Simulation summary

In3P2As (P-3m1) was studied in HSE, where its calculated bandgap equals 0.00 eV.
Within DD-RSH-CAM, Ga2S2Te (I4_1md, no. 109) is found to have a calculated bandgap of 3.51 eV.
NaLaO2 (sodium lanthanum oxide) (R3m, no. 160) was studied in HSE, where its calculated bandgap equals 4.95 eV.
TiWNbC3 (P3m1, no. 156) (in the unit cell of NbWSiC3) was studied in HSE, where its calculated bandgap equals 0.00 eV.